Simulation summary

| Compound | Symmetry | Theory | Electron band mass [m_e] |
|---|---|---|---|
| orthorhombic Na2BaBr4 | Cmcm | r²SCAN+rVV10 | 0.68 |
| cubic CsSnBO3 | P213 | r²SCAN | 1.30 |
| monoclinic Cs3PrNd2Te6 | C2/m | r²SCAN+rVV10 | 0.47 |
| cubic Rb2HgTe | Fm-3m | r²SCAN+rVV10 | 0.40 |
| monoclinic RhIrBr6 | C2 | r²SCAN+rVV10 | 2.00 |
| Cs3AuH4 | Imm2 | r²SCAN+rVV10 | 0.67 |
| trigonal BaGaIrO6 | P312 | r²SCAN | 21.00 |
| monoclinic LiAmW2O8 | P2/c | r²SCAN | 3.80 |
| monoclinic AgRhSe2 | C2/m | r²SCAN | 0.23 |
| rhombohedral SrBiIn2O6 | R3 | r²SCAN | 3.00 |
| Li2AmF6 | P-31m | r²SCAN | 23.00 |
| orthorhombic ZnV3O7 | Pnma | r²SCAN+U | 5.40 |